Calculated properties

Formula, Symmetry, Functional, Result
Ba₂LuO₃F, "P4/nmm, No. 129", HSEsol, net magnetic moment 0.00 μB per atom
KNaCdO₂, "C2/c, No. 15", DFT (r2SCAN), density 4.00 g/cm³; energy above competing phases -3 meV/atom; cohesive energy 3.06 eV/atom
KCrCl₃, "P2₁2₁2₁, No. 19", r²SCAN+U, density 2.65 g/cm³; energy above competing phases -13 meV/atom
TiNi₂Cu, "I4/mmm, No. 139", DFT (r2SCAN), shear modulus 87 GPa; Young's modulus 228 GPa
Rb₂Sn₂O₃, "R3̄m, No. 166", hybrid DFT (HSE06), calculated band gap 1.65 eV
Cs₂AuCrBr₆, "I4/mmm, No. 139", r²SCAN+rVV10, largest atomic moment 3.03 μB; magnetisation 0.00 T; lead of parallel spins over the best other order -29 meV per magnetic atom
Na₃Lu₃Te₂O₁₂, "P1, No. 1", hybrid DFT (HSE06), net magnetic moment 0.00 μB per atom
RbRu₂O₅Cl, "Cm, No. 8", a study of an altermagnet's splitting in HSE06 (with r²SCAN+rVV10's k-mesh correction), mean altermagnetic splitting in HSE06 0.087 eV